When a Ga atom (with a share of the trapped electrons; neighbours O at 1.84, 1.86 and 1.92 Å; nearest metal Ga at 2.42 Å; 2.21 Å from the defect) at an O vacancy (charge 0; the missing O was bonded to 3 Ga; nearest metals Ga at 1.7 Å, Ga at 2.2 Å, Ga at 2.2 Å, Ga at 3.4 Å and Ga at 3.5 Å) in amorphous In-Ga-O with In:Ga = 1:5 is calculated with LAK ΔSCF on r2SCAN geometries (remark: not checked against measurements; a learned potential made the glass; includes a lasting rearrangement of the glass), the XPS chemical shift ΔEb of the Ga 2p level relative to its mean in the defect-free film is -0.86 eV.